1. BaSrAg2Te2F2 in P4mm: r2SCAN-L ΔHf -2.09 eV/atom
2. NaYSeTe in I212121: PBEsol ΔHf -1.24 eV/atom
3. LaTaO4 in Cmc21: SevenNet-0 (machine-learned potential) ΔHf -3.29 eV/atom
4. Zr3Si5 in P-62m: HSE06 ΔHf -0.62 eV/atom
5. cubic YPtPdIn in F4̄3m: WC (remark: doubtful: it includes the strain energy of another functional's geometry) ΔHf -0.90 eV/atom
6. CuAu-type InMg: PBEsol ΔHf -0.12 eV/atom
7. trigonal Ge₃C in P3̄m1: PET-OMat-S (machine-learned potential) ΔHf 0.52 eV/atom
8. CdAlSbSe in R3m: PBEsol ΔHf -0.37 eV/atom
9. HfNi2Si3 in P-4m2: PBEsol ΔHf -0.53 eV/atom
10. monoclinic Bi₃SbO₄F₄ in Cm: rVV10 ΔHf -1.96 eV/atom
11. rhombohedral ordered In₀.₅Ga₀.₅As₀.₇₅P₀.₂₅ in R3m: PBEsol ΔHf -0.11 eV/atom
12. Co2NiMgN in P4/mmm: HSE06 (remark: doubtful: the cell isn't fully relaxed) ΔHf -0.22 eV/atom
13. SiGeS2Se2 in P-3m1: r2SCAN+rVV10 ΔHf -0.39 eV/atom
14. tetragonal MgTi₂Zr in P4mm: PBEsol ΔHf 0.03 eV/atom
15. orthorhombic ordered NaVBr₂.₅Cl₀.₅ in Amm2: PBEsol (remark: not the ground state) ΔHf -1.15 eV/atom
16. HfZrPt2S6Se2 in Cm: rVV10 ΔHf -1.04 eV/atom
17. NbPtCu in P-6m2: PBEsol ΔHf -0.41 eV/atom
18. Mg2Ga2PN in Imma: HSE06 ΔHf -0.30 eV/atom
19. trigonal PbSi₃Ge₄ in P3m1: rMS-RPBEl (remark: doubtful: it includes the strain energy of another functional's geometry) ΔHf 0.17 eV/atom
20. tetragonal La₂YGa in P4/mmm: PET-OMAD-S (machine-learned potential) ΔHf -0.32 eV/atom
21. tetragonal HfCo₂Ag in P4/mmm: rVV10 ΔHf -0.06 eV/atom
22. orthorhombic ordered Zr₀.₅Ti₀.₅S₂ in Imma: SCAN (remark: doubtful: it includes the strain energy of another functional's geometry) ΔHf -1.64 eV/atom
23. rhombohedral Ga₃B₄Sb₇ in R3m: PBEsol ΔHf 0.32 eV/atom
24. tetragonal Ti₃MoRu₄ in P4/mmm: HSE06 (remark: doubtful: it includes the strain energy of another functional's geometry) ΔHf -0.69 eV/atom
25. Ti4WCo3 in P4/mmm: r2SCAN+rVV10 ΔHf -0.20 eV/atom
26. Fr2K2Br3Cl in Pm: HSE06 ΔHf -1.92 eV/atom
27. cubic YScZn₂ in Fm3̄m: LDA ΔHf -0.37 eV/atom
28. ZnHfN2 in R-3m: PET-MAD-S 1.6 (machine-learned potential) ΔHf -1.14 eV/atom
29. orthorhombic Ca₂ScSe₃ in Immm: rVV10 ΔHf -1.86 eV/atom
30. NbMo2Pt in P4/mmm: PET-MAD-S 1.6 (machine-learned potential) ΔHf -0.15 eV/atom
31. cubic Sc₃InO in Pm3̄m: r2SCAN+rVV10 ΔHf -1.67 eV/atom
32. VWP2 in Pmc21: r2SCAN ΔHf -0.66 eV/atom